First-principles data

crystal	space group	case	method	remark	result
α-quartz SiO2(0001) with 9.7 F per nm², after adsorbing 2.8 HF per nm²	-	removal of one surface atom as H2O(g), 1.44 nm² cell	rev-vdW-DF2//r2SCAN+rVV10	not checked against measurements; a rebuilt layer, which a real surface needn't reach; an upper bound	minimum removal energy over the sites sampled, any ligands coming from the surface 0.66 eV
clean (0001) surface of the α polymorph of Al$_{2}$O$_{3}$	-	reaction WF5* → WF4* + F* (further dissociation; following WF6 → WF5* + F*; the grafted W is bonded to three O of the surface), 1.37 nm² cell	r2SCAN+rVV10	the starting surface has a lower form	ΔZPE‡ -0.01 eV; ZPE contribution to the reaction energy ΔE -0.01 eV
Si(100)-(2×1) with a monolayer of hydrogen (one H on every dimerized Si)	-	reaction Si-H* + SiH3(NMe2) → Si-SiH3* + HNMe2 (ligand exchange on a hydrogen-ended surface), 1.18 nm² cell	RPBE//r2SCAN+rVV10	not checked against measurements	adsorption energy E$_{ads}$ of the reactant (negative = exothermic) 0.26 eV; ΔE$_{rxn}$ (separated reactants → separated products) 0.09 eV; reaction energy ΔE$_{r}$ before product desorption, referenced to the separated reactants 0.29 eV; desorption energy of the gas-phase product -0.20 eV
4H-SiC	-	defect pair of fluorine at an interstitial site and magnesium on the silicon site ($\mathrm{F_{i}}$–$\mathrm{Mg_{Si}}$), 4H polytype, charge +1, spin 1, on the quasi-cubic site of Si, about Cs symmetry, nucleus: C with 3 Si at 1.85 to 1.87 Å and 1 Mg at 2.12 Å, with the most spin, mean of 2 alike	r2SCAN on HSE06 geometries	in a test radical the isotropic part was over 25% off the all-electron value	isotropic ¹³C hyperfine coupling constant 43.5 MHz; anisotropic ¹³C HFC A$_{aniso}$ (A∥ = A$_{iso}$ + 2A_aniso) 26.1 MHz
HfO2	Pca21	Mg on Hf's site next to Ta on Hf's site, charge 0, spin 1/2, about C1 symmetry, nucleus: Ta with 7 O at 1.86 to 2.22 Å, part of the defect, 3.49 Å from the atom with the most spin	PBEsol on HSE06 geometries	transition-metal guests' couplings missed their lab check; this charge is never the stable one; the PAW potential made test molecules' isotropic parts too large; the electron may be partly the host's own; the isotropic part lacks core polarization	Fermi contact term of the ¹⁸¹Ta hyperfine coupling -1.41 MHz
a-InZnO (In:Zn = 2:1)	-	In atom (neighbours O at 2.06, 2.10, 2.11, 2.17 and 2.19 Å; nearest metal Zn at 3.17 Å; 2.39 Å from the defect) at an O vacancy (charge +2; the missing O was bonded to 2 In and 1 Zn; nearest metals In at 2.4 Å, Zn at 2.6 Å, In at 2.8 Å, In at 3.0 Å and In at 3.1 Å)	r2SCAN meta-GGA	not checked against measurements; a learned potential made the glass; without the cell's charged background, about 0.2 eV higher per unit of positive charge; with the core hole its sign may differ	ΔE$_{B}$(In 1s, initial state) with respect to the pristine-film In average 0.13 eV; ΔE$_{B}$(In 1s, initial state) with respect to the same site in the defect-free cell 0.29 eV
w-AlN	-	strontium on the aluminum site ($\mathrm{Sr_{Al}}$), net spin 2 μB at charge +1 and 1 μB at charge 0	r2SCAN + one-dimensional multiphonon theory with HSE06 coupling	such values missed their lab check badly, and real capture can be far faster	direct MPE hole capture cross section at room temperature (initial charge 0) 6.1e-15 cm²
AlH(CH$_{3}$)$_{2}$* → Al(CH$_{3}$)$_{2}$* + H* on F-precovered, Al-terminated Al$_{3}$Ti(110) (15.0 F/nm²)	-	1.4 nm² cell	harmonic transition-state theory on r2SCAN+rVV10//rev-vdW-DF2	the same calculation in rev-vdW-DF2 missed its lab check on clean surfaces' barriers; the layer has a lower arrangement that the search missed; the saddle has no imaginary mode on a rigid slab; the surface itself rearranges; may include a further rebuilding of the surface; any barrier to entering the layer is left out	log₁₀ of the reaction probability per gas-surface collision at 300 °C, without blocking by the layer -0.1
Rh(MeCp)(chd) adsorbed on Rh(211) precovered with 7.9 NH per nm²	-	1.78 nm² cell, chd: 1,3-cyclohexadiene	RPBE//rev-vdW-DF2	the same calculation in rev-vdW-DF2 missed its lab check on clean surfaces	adsorbate binding energy (negative = attractive) 0.38 eV
amorphous InGaZnO4 (cooled at 3 K/ps)	-	O atom (of those within 4 Å) whose 1s level changes most at an O vacancy holding one H (charge +1)	HSE06 ΔSCF on r2SCAN geometries	not checked against measurements; a learned potential made the glass; without the cell's charged background, about 0.2 eV higher per unit of positive charge; some sites include a lasting rearrangement of the glass	mean O 1s core-level binding-energy shift over 24 sites (relative to the O mean in the defect-free film) -0.04 eV; O 1s binding energy minus its mean over O atoms in the defect-free film, lowest of 24 sites -1.25 eV; ΔBE(O 1s) relative to the O mean in the defect-free film (max of 24 sites) 0.93 eV; average O 1s BE shift for the 4 sites with 1 In and 2 Ga nearest neighbors (vs. the O mean in the defect-free film) 0.37 eV; O 1s BE shift vs. the defect-free film's O mean (average of the 3 sites with 1 In, 1 Ga, and 1 Zn nearest neighbors) -0.26 eV
Rh_Cu in the outermost atomic layer of Cu(100)	-	-	rev-vdW-DF2	-	vertical position of Rh above the clean surface's outermost atoms 0.07 Å; distance of Rh from the ideal lattice position 0.07 Å; closest rhodium–copper contact distance 2.56 Å; AIM atomic charge q_Rh -0.34 e; greatest distance moved by a host atom 0.05 Å
oxygen at an interstitial site near the junction of monoclinic-phase HfO$_{2}$(001) and amorphous SiO$_{2}$	-	0.3 Å into the monoclinic HfO2 from interface 2, bonded to 2 Si at charge +2, bonded to 2 Si at charge -2	TASK	one site in one model; the defect moves or rebonds away from this site; its depth differs with its charge; the same calculation in HSE06 missed its lab check	(+2/+1) charge transition level above the VBM of monoclinic HfO$_{2}$ 0.25 eV; (+1/0) charge transition level above the VBM of monoclinic HfO$_{2}$ 0.85 eV